crystal	space group	system	method	remark	substitution energy E$_{sub}$ [eV]
TiAl2	I41/amd	Bi substituting for Ti, 1 in 8	SCAN	doubtful: it includes the strain energy of another functional's geometry	3.6